Computed values

## Pb6HgSe7 (space group I4/mmm)
GGA-PBEsol results
density of states within about 0.4 eV of the Fermi level: 0.111 states/eV per atom

## Al1 Co1 Cu1 Ru1 (space group #139)
r2SCAN meta-GGA results
density of states within about 0.4 eV of the Fermi level: 0.609 states/eV per atom
spin polarisation near the Fermi level: -20.73 %
highest zone-centre vibration of the computed cell: 332.9 cm⁻¹
largest spin moment on one atom: 1.782 μB

## PtSSe (space group P3m1), at 2 GPa
BEEF-vdW results
density of states within about 0.4 eV of the Fermi level: 0.227 states/eV per atom

## Cl6 Cr1 W1 (space group #148)
MVS results
remark: not the ground state
density of states within about 0.4 eV of the Fermi level: 0.498 states/eV per atom
spin polarisation near the Fermi level: -10.80 %
largest spin moment on one atom: 3.031 μB

## MoSi5C6 (space group P3m1)
r2SCAN+SOC results
density of states within about 0.4 eV of the Fermi level: 0.170 states/eV per atom

## C4 Ta3 V1 (space group #221)
r2SCAN meta-GGA results
density of states within about 0.4 eV of the Fermi level: 0.435 states/eV per atom
highest zone-centre vibration of the computed cell: 653.9 cm⁻¹
energy of mixing from TaC and VC in the Fm-3m structure: 25.06 meV/atom

## Sr2PN (space group Cm)
r2SCAN+SOC results
density of states within about 0.4 eV of the Fermi level: 0.496 states/eV per atom

## Si2Te3 (space group P-31m)
r2SCAN meta-GGA results
density of states within about 0.4 eV of the Fermi level: 0.294 states/eV per atom

## Fe1 Ni1 Pt2 (space group #12)
GGA-PBEsol results
density of states within about 0.4 eV of the Fermi level: 1.063 states/eV per atom
spin polarisation near the Fermi level: -41.93 %
largest spin moment on one atom: 3.012 μB

## Au1 Pd1 (space group #8)
r2SCAN meta-GGA results
density of states within about 0.4 eV of the Fermi level: 0.871 states/eV per atom
highest zone-centre vibration of the computed cell: 183.5 cm⁻¹
energy of mixing from Pd and Au in the P63/mmc structure: -97.59 meV/atom

## Ge4 Mo1 Ta1 Ti6 (space group #12)
r2SCAN+SOC results
density of states within about 0.4 eV of the Fermi level: 0.694 states/eV per atom

## Au8 Mn1 Ni1 Sc2 (space group #139)
GGA-PBEsol results
density of states within about 0.4 eV of the Fermi level: 0.507 states/eV per atom
spin polarisation near the Fermi level: -12.15 %
largest spin moment on one atom: 3.881 μB